According to HSE06 at r2SCAN's lattice, nitrogen replacing oxygen next to a hydrogen interstitial ($\mathrm{N_{O}}$–$\mathrm{H_{i}}$) in monoclinic zirconium(IV) oxide (P2$_1$/c, no. 14) (charge state +2, 3-fold coordinated O site, C1 symmetry) has a H···O distance from the defect H atom to the nearest acceptor it points toward of 2.137 angstrom and a N–H bond length at the defect of 1.019 angstrom.
At the PBE0-D3(BJ) on r2SCAN+rVV10 geometries level, one NO molecule in H-free amorphous silicon oxycarbide with 9 at.% C (Si$_{42}$C$_{10}$O$_{64}$ model) (lowest-energy interstitial site of one cell, centre 3.09 Å from the nearest pristine host atom, shortest contact with the host N···O 2.90 Å) (remark: not checked against measurements; the glass is a bond-switching model; the search can miss sites where the gas takes an electron or reacts) shows an insertion energy (from the gas phase, negative when bound) of -0.33 eV.
According to HSE06 ΔSCF on r2SCAN+rVV10 geometries, a Hf atom (bonded to 4 Cl, and to 2 O of the surface) of intact adsorbed HfCl4 on (0001) face of low quartz (α-SiO$_2$), terminated by geminal silanols at 9.7 per nm² (adsorbate coverage of 0.70 per nm²) (remark: not checked against measurements; less sure for a transition metal in a compound) has a ΔBE(Hf 4f7/2) vs. gas-phase HfCl$_4$ (reference Hf bonded to 4 Cl) of -1.35 eV.
At the CCSD(T)//ωB97X-D3(BJ) level, the gas-phase dissociative electron attachment e⁻ + W(NtBu) → W + NtBu⁻ (remark: not checked against measurements; some of this molecule's thresholds have a large triples correction; a ground state's spin is unsure) shows a 0 K thermochemical limit for the reaction of 5.25 eV.